rhombohedral Co₃MnO₄ in R3̄m, no. 166; r2SCAN+U; crystallographic density D_x 6.15 g/cc; E_hull (compound itself excluded from the hull) 14 meV per atom
tetragonal PdSb₂O₆ in P4₂/mnm, no. 136; DFT-r2SCAN; heat of formation -1.23 eV/atom
orthorhombic La₂IrAu in Pbcm, no. 57; DFT-r2SCAN; net magnetization 0.00 μ_B/atom
rhombohedral TiTaNb₅Mo in R3m, no. 160; r2SCAN+rVV10; heat of formation -0.04 eV/atom
monoclinic Li₃MnCrO₅ in C2/m, no. 12; r2SCAN+U; calculated energy gap 1.84 eV
rhombohedral NaTaN₂ in R3̄m, no. 166; r2SCAN with spin-orbit coupling; r²SCAN spin-splitting energy ΔE at the VBM 0.000 meV; α_R (VBM, r2SCAN) 0.00 eV Å; r²SCAN spin-splitting energy ΔE at the CBM 0.000 meV; Rashba parameter at the conduction band minimum (r2SCAN) 0.00 eV Å; valence-band-edge valley splitting calculated with r²SCAN 0.000 meV
W9B4P4 in P-4m2, no spin; DFT-r2SCAN; calculated energy gap 0.00 eV
Li4Sr3Ge2N6 in C2/m; r2SCAN+rVV10; crystallographic density D_x 4.43 g/cc; E_hull (compound itself excluded from the hull) 36 meV per atom; cohesive energy (E_coh) 4.03 eV/atom
triclinic Tl₂CrTiCl₆ in P1, no. 1; DFT-r2SCAN; maximum magnetic moment on an individual atom 3.57 Bohr magnetons; saturation magnetic polarisation J_s 0.27 T
monoclinic NaMnO₄ in C2/m, no. 12; DFT-PBE; net magnetization 0.00 μ_B/atom
orthorhombic SrBiO₂Br in Cmcm, no. 63; DFT-HSE06; calculated smallest valence-to-conduction band separation at the same k-point 4.56 eV
rhombohedral CsMn₄F₁₂ in R3, no. 146; DFT-PBE; crystallographic density D_x 3.21 g/cc; cohesive energy (E_coh) 4.31 eV/atom
triclinic K₃AlZrBr₁₀ in P1, no. 1; DFT-r2SCAN; average volume per atom 39.4 Å3/atom
(S6)(NH3) in P1; rev-vdW-DF2; average volume per atom 17.8 Å3/atom
tetragonal MgHgSiS₄ in I4̄, no. 82; r2SCAN+rVV10; heat of formation -0.85 eV/atom
trigonal NaYF₄ in P3, no. 143; DFT-PBE; average volume per atom 12.6 Å3/atom
cubic TlCoF₃ in Pm3̄m, no. 221; r2SCAN+U; average volume per atom 14.2 Å3/atom
NaFeIO6 in C2, double counting: following, kelvin: 600; PBEsol+DMFT at 600 K, paramagnetic; paramagnetic bandgap E_g calculated with DMFT 0.7 eV; max. long-lived local moment m_z (DMFT, PM phase) 3.9 Bohr magnetons; max. local √⟨m_z²⟩ (DMFT) 3.99 Bohr magnetons
rhombohedral ScCrO₃ in R3c, no. 161; r2SCAN+rVV10; max. AM spin splitting 0.12 eV; stabilization energy of the best altermagnetic state over the best non-altermagnetic state 3.5 meV per magnetic atom
orthorhombic GeC₄F₄ in P2₁2₁2, no. 18; r2SCAN+rVV10; heat of formation -1.39 eV/atom
V2BrCl7 in Pm; r2SCAN+U+rVV10; average volume per atom 23.8 Å3/atom
cubic Mn₂GaN₄ in Fd3̄m, no. 227; DFT-r2SCAN; average volume per atom 9.8 Å3/atom
monoclinic NaAsTeSe in Cc, no. 9; DFT-r2SCAN; net magnetization 0.00 μ_B/atom
tetragonal PbBiO₂I in P4/mmm, no. 123; r2SCAN+rVV10; heat of formation -1.25 eV/atom
orthorhombic FeVO₂(OH)₂ in Fdd2, no. 43; r2SCAN+U; heat of formation -1.73 eV/atom
Cs2PdBr4 in Cmce, no spin; r2SCAN+rVV10; crystallographic density D_x 4.59 g/cc; cohesive energy (E_coh) 3.09 eV/atom
tetragonal Cs₂GeI₄Cl₂ in I4/mmm, no. 139; DFT-HSE06; calculated smallest valence-to-conduction band separation at the same k-point 0.60 eV
tetragonal NiMn₄F₁₀ in P4₂/mnm, no. 136; r2SCAN+U; max. AM spin splitting 0.21 eV; avg. altermagnetic splitting ΔE_avg 0.054 eV; stabilization energy of the best altermagnetic state over the best non-altermagnetic state 3.5 meV per magnetic atom
VMo3N4 in P63mc; DFT-PBE; crystallographic density D_x 8.39 g/cc; E_hull (compound itself excluded from the hull) 42 meV per atom; cohesive energy (E_coh) 6.23 eV/atom; density of states at the Fermi level 0.54 per eV per atom
orthorhombic Mg₂FeH₄ in Cmcm, no. 63; r2SCAN+rVV10; average volume per atom 8.9 Å3/atom
triclinic Mn₂AsO₆ in P1, no. 1; r2SCAN+U; heat of formation -1.66 eV/atom
tetragonal NiMn₂F₆ in P4₂/mnm, no. 136; r2SCAN+U; calculated energy gap 3.81 eV